When an adlayer of atomic Cl on Ru(0001) (1.02 nm² cell) is calculated with RPBE//rev-vdW-DF2, the mean formation energy per adsorbate (1.0 per nm², against Cl2(g)) is -2.10 eV, the mean formation energy per adsorbate (2.9 per nm², against Cl2(g)) is -2.10 eV, the mean formation energy per adsorbate (3.9 per nm², against Cl2(g)) is -2.10 eV, the mean formation energy per adsorbate (5.9 per nm², against Cl2(g)) is -1.99 eV, the mean formation energy per adsorbate (6.9 per nm², against Cl2(g)) is -1.92 eV and the mean formation energy per adsorbate (7.9 per nm², against Cl2(g)) is -1.78 eV.
When tetragonal WSi$_{2}$(112) slab with Si termination and a CN adsorbate layer (lateral cell area: 1.24 nm²) is calculated with optB88-vdW//rev-vdW-DF2 (remark: not checked against measurements; the surface itself rearranges; may be far too high, as forms that rebuild the surface were set aside), the mean formation energy per adsorbate (11.3 per nm², against CH4(g), NH3(g) and H2(g)) is 2.56 eV and the mean formation energy per adsorbate (12.9 per nm², against CH4(g), NH3(g) and H2(g)) is 2.58 eV.
When NH-covered Al-terminated NiAl(100) (lateral cell area: 1.0 nm²) is calculated with r²SCAN+rVV10//rev-vdW-DF2 (remark: not checked against measurements; the surface itself rearranges), the mean formation energy per adsorbate (6.0 per nm², against NH3(g) and H2(g)) is -1.31 eV, the mean formation energy per adsorbate (8.0 per nm², against NH3(g) and H2(g)) is -1.22 eV and the mean formation energy per adsorbate (12.1 per nm², against NH3(g) and H2(g)) is -1.10 eV.
We ran optB88-vdW//rev-vdW-DF2 on a homoepitaxial Rh adatom layer on Rh(211) (lateral cell area: 1.07 nm²) (remark: not checked against measurements; lies above a mixture of thinner and denser layers in rev-vdW-DF2) and found that its mean formation energy per adsorbate (3.7 per nm², against Rh(s)) is 0.11 eV, its mean formation energy per adsorbate (7.5 per nm², against Rh(s)) is 0.07 eV, its mean formation energy per adsorbate (9.4 per nm², against Rh(s)) is 0.05 eV, its mean formation energy per adsorbate (13.1 per nm², against Rh(s)) is 0.05 eV and its mean formation energy per adsorbate (15.0 per nm², against Rh(s)) is 0.04 eV.
When SiF adlayer on the Ir(111) surface (lateral cell area: 1.03 nm²) is calculated with r²SCAN+rVV10//rev-vdW-DF2 (remark: the surface itself rearranges), the mean formation energy per adsorbate (11.6 per nm², against HF(g), SiH4(g) and H2(g)) is -2.82 eV.
We ran RPBE//rev-vdW-DF2 on an adlayer of ScCp on Sc/Si-terminated ScSi(010) (axes c < a < b) (1.16 nm² cell) (remark: not checked against measurements; at best metastable in rev-vdW-DF2) and found that its mean formation energy per adsorbate (5.2 per nm², against Sc(s), CH4(g) and H2(g)) is 6.22 eV.
When CH$_{2}$CHCH$_{2}$ overlayer on CoSi(100) with both Co and Si exposed (lateral cell area: 1.17 nm²) is calculated with RPBE//rev-vdW-DF2 (remark: not checked against measurements; a forced packing, past saturation), the mean formation energy per adsorbate (7.7 per nm², against CH4(g) and H2(g)) is 4.64 eV.
When an adsorbed (CH$_{3}$)$_{3}$CN layer on N-terminated ε-phase TaN(10$\bar{1}$1) (lateral cell area: 1.96 nm²) is calculated with rev-vdW-DF2 (remark: not checked against measurements), the mean formation energy per adsorbate (3.6 per nm², against CH4(g), NH3(g) and H2(g)) is 0.80 eV.